Computed values

Within r2SCAN+rVV10, CrGe₂S₃ [Immm, No. 71] (+2.4% uniaxial strain parallel to [001]) is found to have an electronic density of states near the Fermi level (within about 0.2 eV) of 0.248 states/eV per atom, a degree of spin polarisation around EF of 99.71 % and a largest atomic spin magnetic moment of 3.709 Bohr magnetons.
A two-dimensional structure of MnFeP₂Te₆ was studied in DFT (PBEsol) (remark: doubtful), where its DOS at EF equals 0.565 states/eV per atom, its degree of spin polarisation around EF equals -41.26 % and its largest atomic spin magnetic moment equals 3.008 Bohr magnetons.
Within rev-vdW-DF2, GeBi₂Sb₂I₂ [R-3m, No. 166] is found to have a hole effective mass mh* harmonically averaged over directions of 0.065 m_0.
Ba2ZrSnO6 [Fm-3m] (+2.4% shear strain between [001] and [110]) was studied in DFT (r2SCAN), where its average nearest-neighbor distance equals 2.243 Å, its shortest center-to-vertex distance in the Ba coordination polyhedron equals 2.918 Å and its distance from barium to the furthest atom in its first coordination sphere equals 2.974 Å.
Within PET-OMAD-S (machine-learned potential), ordered Sn₀.₅Ge₀.₅ [I-4m2, No. 119] (+0.5% (110) biaxial strain) is found to have an energy difference ΔE with respect to the unstrained lattice of 0.373 meV/atom and a mean in-plane stress σ∥ (positive = tensile) of 0.526 GPa.
TaVSe₅ [P2/m, No. 10] was studied in DFT (PBEsol), where its formation enthalpy equals -0.3 eV per atom.
ordered Hg₀.₃₇₅Zn₀.₆₂₅Se [P3m1, No. 156] was studied in PET-OMat-S (machine-learned potential), where its formation enthalpy equals -0.5 eV per atom.
Within DFT (PBE), AlCoPtNi [Pmmm, No. 47] is found to have an electronic density of states near the Fermi level (within about 0.2 eV) of 1.030 states/eV per atom, a mean magnitude of the group velocity on the Fermi surface of 2.244 10⁵ m/s, a degree of spin polarisation around EF of -68.83 % and a largest atomic spin magnetic moment of 1.364 Bohr magnetons.